{"formula": "Sn3GaCo2", "sg": "Fmm2, No. 42", "xc": "BEEF-vdW", "remark": "doubtful: the cell and its end members may not have kept one structure", "formation energy referenced to the I4/mcm phases of CoSn2 and CoGa2 [meV/atom]": 34.46}
{"formula": "Au4Si", "sg": "C2221", "case": "Sn substituting for Si, 1 in 6", "xc": "r2SCAN+SOC", "remark": "doubtful: it includes the strain energy of another functional's geometry", "substitution energy [eV]": 0.49}
{"formula": "ordered Nb3Te0.5Se0.5", "sg": "Pm-3, No. 200", "xc": "mBEEF", "E_f [eV per atom]": -0.21}
{"formula": "MoTiZr3C5", "sg": "Cm, No. 8", "case": "neutral antisite Mo on the Zr sublattice (Mo_Zr) (site 1 of 3), 30-atom supercell, referenced to the pure elements", "xc": "rev-vdW-DF2", "remark": "doubtful: it includes the strain energy of another functional's geometry", "defect formation enthalpy ΔH_f [eV]": 1.93}
{"formula": "GaIrSrO6 (11-20) surface", "sg": "P312, No. 149", "case": "5.1 Å thick film", "xc": "DFT-LDA", "ionization potential (IP) [eV]": 6.18}
{"formula": "MgYIn", "sg": "P31m", "case": "Cd substituting for Mg, 1 in 9", "xc": "DFT (PBEsol)", "substitution energy [eV]": -0.14}
{"formula": "AlHf4P", "sg": "P4/mcc, No. 124", "case": "Ti-on-Hf substitution (Ti_Hf), on 1 of 16 sublattice sites", "xc": "r2SCAN+rVV10", "DOS within ~0.4 eV of E_F [states/eV per atom]": 0.565}
{"formula": "Hf2Zr2VS10", "sg": "P3m1", "case": "Cl substituting for S (site 2 of 10), 1 in 30", "xc": "MACE-MPA-0+D3(BJ) (machine-learned potential)", "substitution energy [eV]": -0.97}